Simulation summary

r2SCAN shifted to the HSE06 gap run on NaSmGeO4 [Pnma] finished: index of refraction for a-polarized light (589 nm) = 1.77, refractive index along the b axis at 589 nm = 1.74, real part of the refractive index for E ∥ c at 589 nm = 1.75
r2SCAN run on SmCo3B2 [P6/mmm] finished: net moment of the non-4f electrons = 0.00 μB per formula unit
r2SCAN+U shifted to the HSE06 gap run on LiGaUBr₆ [No. 163] finished: calculated E_onset − E_g = 0.13 eV, photon energy hν at the 10 per micron onset of direct absorption = 3.95 eV, α at 589 nm (direct transitions only) = 0.00 per μm, photovoltaic efficiency limit of a 0.5 μm film from direct optical transitions = 10.5 %
r2SCAN+rVV10 run on C₁₁H₉ClN₄O₄ [No. 2] finished: energy separation between the two highest valence bands = 0.01 eV